{"formula": "Nb5MoC3N3", "sg": "P3m1", "xc": "PBE", "DOS near EF (about ±0.4 eV) [states/eV per atom]": 0.440}
{"formula": "InTl2GaSe4", "sg": "P2/m", "case": "+1.5% biaxial strain in the (001) plane, other dimensions held", "xc": "PET-OMAD-S (machine-learned potential)", "strain energy per atom [meV per atom]": 3.721, "half-trace of the in-plane stress tensor (compression negative) [GPa]": 1.535}